trigonal GeGaSbSe (P3m1)
functional: SevenNet-l3i5+D3(BJ) (machine-learned potential)
K0: 26 GPa

monoclinic strontium metavanadate (SrV2O6) (C2/m), at p = 4 GPa
functional: DFT-r2SCAN
lowest optical phonon frequency at Γ (imaginary shown as negative): 102.2 cm-1
average high-frequency dielectric constant: 4.801
polarization-averaged long-wavelength refractive index: 2.191

orthorhombic BiSr2Sb2 (Immm), in the Ba2BiSb2 lattice
functional: MACE-MPA-0 (machine-learned potential)
remark: without LO-TO splitting
top zone-centre optical mode: 101 cm-1

tetragonal ReAuO4 (I-4)
functional: AM05
remark: doubtful: it includes the strain energy of another functional's geometry
formation energy per atom: -0.93 eV/atom

MgZn2In2O6 (R3m)
functional: optPBE-vdW
remark: doubtful
hole effective mass (harmonic mean over directions): 1.723 m_e

Pt2Cu3 (R-3m), +2.4% biaxial strain in the (0001) plane
functional: SevenNet-l3i5 (machine-learned potential)
remark: without LO-TO splitting
top zone-centre optical mode: 251 cm-1

SnVGe2 (Pmc21), on the lattice of SnSiGe2
functional: DFT-PBEsol
total magnetic moment per atom: 0.24 μB/atom

GaAl2BAs4 (Pmm2)
functional: BEEF-vdW
computed direct band gap: 0.761 eV